Computed values

Calculations on the fourth transition state in the aqueous cleavage of the Si-O bond of SiF3-OSi(CH3)3 (a cluster model of a silylated oxide or low-k film) by HF with H3O⁺ (3 further explicit waters, etchant at 1 mol/L, its parts already together, associative path; at this point: Si-O breaks) with B3LYP-D4/C-PCM yield an interatomic distance r(Si-O) for the bond to the departing group of 3.024 Å and an imaginary frequency magnitude of 52 cm⁻¹.

Calculations on the gas-phase reaction ZrF3Cl → ZrF2Cl + F with ωB97M(2)//PBE0-D3(BJ) (remark: not checked against measurements) yield a BDE_298 of 641.2 kJ/mol.

With r2SCAN, we obtain for a Ga atom (bonded to 4 O; 2.07 Å from the defect) at an O vacancy (charge +2; the missing O was bonded to 1 Ga and 3 Zn; nearest metals Zn at 2.1 Å, Zn at 2.1 Å, Ga at 2.1 Å, Zn at 2.3 Å and Ga at 3.1 Å) in non-crystalline InGaZnO4 (remark: not checked against measurements; a learned potential made the glass; without the cell's charged background, about 0.2 eV higher per unit of positive charge; with the core hole its sign may differ) a Ga 1s binding energy shift without final-state effects, relative to the Ga average in the defect-free film of -0.04 eV and an initial-state chemical shift of the Ga 1s XPS binding energy from the same atom's defect-free value of 0.12 eV.

With HISS, we obtain for a germanium-vacancy complex (Ge_Si–V_Si) in diamond cubic silicon (net magnetization 1 μB (q = -1), 0 μB (q = -2), metastable geometry for q = -1) (remark: one vibration describes it poorly; such values missed their lab check) a Huang–Rhys factor for lattice relaxation after the charge-state change -2 → -1, evaluated in charge state -1 of 28, an effective vibrational energy ħΩ of the charge -1 state along the -1/-2 configuration coordinate of 16 meV, a Huang–Rhys factor for lattice relaxation after the charge-state change -1 → -2, evaluated in charge state -2 of 17, an effective vibrational energy ħΩ of the charge -2 state along the -1/-2 configuration coordinate of 18 meV and an emission FWHM at 0 K for hole capture in charge state -2 of 0.07 eV.

With HSE06-D3//r2SCAN+rVV10, we obtain for SiF4-adsorbed hydroxylated α-Al2O3 (0001) surface, 15.3 bridging OH groups/nm² (not dissociated, surface concentration 0.73E14 cm-2) (remark: not checked against measurements; a bond of the surface opens) an adsorption energy (negative if bound) of -0.77 eV.

With transition-state theory on r2SCAN-D4//PBE0-D3(BJ) with Lindemann falloff, we obtain for the gas-phase reaction Al(CH3CH(CH3)O)(N(CH3)2)2 → Al(CH3CH(CH2)O)(N(CH3)2) + HN(CH3)2 (remark: the same calculation in ωB97M-V missed its lab check on main-group rates; the saddle lies below the separated products) a log10 of the rate constant in s⁻¹ at 300 °C in 100 Pa of N2 of -1.2.

With harmonic transition-state theory on RPBE//rev-vdW-DF2, we obtain for the reaction CH3C(CH2)CH2* → tmm* + H* on Al-terminated RuAl(100) (tmm: trimethylenemethane) a 200 °C forward rate constant, log10(k/s⁻¹) of 2.4, a 300 °C forward rate constant, log10(k/s⁻¹) of 4.1, a 400 °C forward rate constant, log10(k/s⁻¹) of 5.4 and a log10 of the backward rate constant in site⁻¹ s⁻¹ at 300 °C and unit coverages of 3.5.

Calculations on scandium-doped Hf0.5Zr0.5O2, antipolar orthorhombic phase (Pbca), 6.25% of cation sites doped, 1.56% of oxygen sites vacant as compensation (on a (111) polar-phase template at 0% epitaxial strain, in its own energetically favored orientation, one Hf15Zr15Sc2O63 quasirandom configuration) with r2SCAN+rVV10 yield a volume per cation site of 33.36 Å^3 and a mean biaxial stress (tension positive) of 0.7 GPa.

With rev-vdW-DF2 on r2SCAN+rVV10 geometries, we obtain for the reaction C=C + HF → C(F)-CH of one molecule with one C=C bond in hydrogenated amorphous carbon (a-C:H) with 36% H (modelled as C96H54) (at one 1.35 Å bond picked as typical, with the attacked C bonded to 3 C, and the double bond's other C to 1 H and 2 C at angles of 120° and 124° to the bond) (remark: the same calculation in r2SCAN+rVV10 missed its lab check on reaction energies; the glass is a bond-switching model) an energy of reaction from the separated gas molecule and glass, negative when energetically favored of 0.00 eV.

With PBEsol on r2SCAN+rVV10 geometries, we obtain for Sc in place of Al paired with O in place of N at the 180° domain wall on (21-30) in wurtzite AlN (an IDB* with a kink every 2½ cells, whose step moves those kinks, charge +1, defect at (0.333, 0.667, 0) and (0.333, 0.667, 0.5) of the non-polar parent's cell, one defect per 82 Å² of wall) (remark: not checked against measurements; uncorrected for its images' field, which can attract the wall) a barrier to the wall stepping through the defect in the more favourable direction of 0.548 eV, an Ea for the wall step through the defect, harder direction of 0.684 eV, an overall energy barrier for the domain wall to pass the defect, easier direction of 1.126 eV and a highest overall energy barrier for domain-wall motion past the defect in the harder direction of 1.418 eV.

With DD-RSH-CAM, we obtain for substitutional niobium on the indium site (Nb_In) in ZB indium(III) phosphide (remark: a charge may not be stable) a q_max (stable charge states) of 2 e.

With r2SCAN, we obtain for In on Ru's site at the I1 stacking fault on (0001) in hexagonal ruthenium metal (P6_3/mmc, no. 194) a Bader charge of In at the site nearest the fault plane of 0.56 e, a dNN(In), site closest to fault plane of 2.74 Å, a net atomic charge of In from Bader analysis, far from the fault of 0.58 e, an In nearest-neighbour distance far from the fault plane of 2.718 Å and a defect relaxation volume away from the fault, in the bulk-like region of 5.8 Å^3.